Simulation summary

## Ag diffusion along the coincidence interface of Cu(111) with bcc Ta(110), matched at 14:10 surface cells, rotated by 10.2°, Ta strained by 3.1% and -2.7%
RPBE results
remark: the same calculation in r2SCAN missed its lab check; an idealized interface
segregation energy from its most stable site in bulk Cu (negative if bound): -0.20 eV